compound, space group, system, theory, remark, result
Ru2Ta3W, "P4/mmm, tetragonal", "neutral ruthenium antisite on the tantalum site (RuTa) (14-fold site), 24-atom cell", r2SCAN+D3(BJ), -, electronic DOS in a window of about ±0.4 eV centered on the Fermi energy 0.696 states/eV per atom
Hf2InNTi, "P4/mmm, tetragonal", "neutral titanium monovacancy (VTi), 30-atom cell", DFT-r2SCAN, -, average outward breathing displacement of the defect's nearest neighbours -0.004 Å; displacement d_max of the most displaced host atom 0.057 Å
AgCu3, -, "(110) slab, about 8 Å thick ({100} on the underlying cubic axes)", HSE03, doubtful, work function Φ 4.2 eV
Co2Ni4Pt(010) surface, "Imm2, orthorhombic", 3.5 Å film, DFT-PBEsol, -, surface energy per unit area 2.6 J/m^2
Au5Sn, "R32, rhombohedral", "gold-site iridium (IrAu) (next to 10 Au and 2 Sn), 1 in 20", optB86b-vdW, doubtful: it includes the strain energy of another functional's geometry, ΔE_sub 1.0 eV
C6Nb2Ta3Ti, "P1, triclinic", -, DFT-r2SCAN, -, unit-cell edge length a 3.147 Å; b lattice parameter 5.447 Å; length of lattice vector c 8.322 Å
AlTaV, "Imma, orthorhombic", "neutral vanadium antisite on the tantalum site, 36-atom cell, from the pure elements", DFT-HSE06, doubtful: it includes the strain energy of another functional's geometry, formation energy 1.0 eV
HfInNTi, "P-3m1, trigonal", "neutral nitrogen monovacancy (VN) (next to 6 Ti), 32-atom cell, from the pure elements", N12, doubtful: it includes the strain energy of another functional's geometry, formation energy 4.3 eV
NbMoCr2C2, P4mm, "(110) surface, 8.6 Å film", DFT-r2SCAN, -, computed energy band gap 0.0 eV
AuCu4U, "F-43m, cubic", "neutral copper antisite on the uranium site (CuU), 24-atom cell", DFT-r2SCAN, "not the ground state; doubtful: the cells may be in different spin or electronic states, so their differences needn't come from the stated change", electronic DOS in a window of about ±0.4 eV centered on the Fermi energy 0.632 states/eV per atom; spin polarisation near the Fermi level 35.77 %; total spin moment ms of the cell 6.926 μ_B; maximum site-projected spin moment 2.203 μ_B
CrITe2, "C2/m, monoclinic", "freestanding sheet, 2 layers", HSE06+D3(BJ), -, me* 0.44 m₀
Au6LaSi2, "P4/mmm, tetragonal", "neutral silicon monovacancy (VSi), 36-atom cell", DFT-r2SCAN, -, electronic DOS in a window of about ±0.4 eV centered on the Fermi energy 0.321 states/eV per atom